First-principles data

When a free-standing (110) film of 8 cation layers cut from monoclinic (P21/c) ZrO2 (with 3 H2O taken up on each face per 39 Å² cell) is calculated with r2SCAN+rVV10 (remark: not checked against measurements), the change from the bulk in the spacing between cation layers 1 and 2 (counted from the surface, mean of both faces) is 3.7 %, the change from the bulk in the spacing between cation layers 2 and 3 (counted from the surface, mean of both faces) is -2.1 %, the change from the bulk in the spacing between cation layers 3 and 4 (counted from the surface, mean of both faces) is 2.2 % and the change from the bulk in the spacing between cation layers 4 and 5 (counted from the surface, mean of both faces) is -1.0 %.
When La/P co-substituted anatase TiO₂ with 1 La and 1 P on the Ti sublattice per 8 f.u. (most stable of the configurations tested, unstressed, P1 space group) is calculated with r2SCAN+rVV10 (remark: not checked against measurements; the anatase cell is probably only metastable; the anatase cell is partly reconstructed), the effective coordination number of La is 6, the largest displacement of La from its ideal site is 0.49 Å, the mean bond length of P is 1.537 Å, the shortest bond of P is 1.515 Å, the effective coordination number of P is 4 and the largest displacement of P from its ideal site is 1.65 Å.
We ran CCSD(T)//ωB97X-D3(BJ) on the gas-phase dissociative ionization e⁻ + Sb(SiMe3)2 → Sb(SiMe3)⁺ (rearranged) + SiMe3 + 2 e⁻ (remark: not checked against measurements) and found that its thermochemical threshold energy at 0 K is 10.24 eV.
When the gas-phase dissociation Al(SH)2 → Al(SH) + SH is calculated with B2GP-PLYP-D3(BJ)//ωB97X-D3(BJ) (remark: not checked against measurements), the bond dissociation energy at 0 K is 2.29 eV.
When B2 IrAl (Pm3̄m) is calculated with RPBE//rev-vdW-DF2 (remark: not checked against measurements), the harmonic free energy of formation at 200 °C is -0.895 eV/atom, the harmonic free energy of formation at 300 °C is -0.890 eV/atom and the harmonic free energy of formation at 400 °C is -0.885 eV/atom.
When rock salt Zn0.67Mg0.33O with Na on 4.17% of the cation sites and compensating vacancies on 2.08% of the O sites (stress-free, one quasi-random Zn30Mg16Na2O47 cell) is calculated with r2SCAN+rVV10, the effective coordination number of O is 5.9 and the mean bond length of O is 2.114 Å.
We ran DFT (r2SCAN) on an O atom (bonded to 2 Ga and 2 Zn at 1.88 to 2.26 Å) in reduced-density amorphous InGaZnO₄ (ρ = 5.53 g cm⁻³) (quenched sample no. 8, free of defects) (remark: such values missed their lab check; a learned potential made the glass; the sign means little, as η is near 1) and found that its quadrupole coupling C_Q of ¹⁷O is -2.62 MHz and its field-gradient asymmetry η is 0.91.
When the gas-phase reaction Sn(OMe)4 + NH3 → Sn(NH2)(OMe)3 + MeOH is calculated with PBE0-D3(BJ), the magnitude of the transition state's imaginary frequency is 1102 cm-1, the N-H distance in the transition state (breaking bond) is 1.287 Å, the Sn-O distance in the transition state (breaking bond) is 2.188 Å, the O-H distance in the transition state (forming bond) is 1.209 Å and the Sn-N distance in the transition state (forming bond) is 2.136 Å.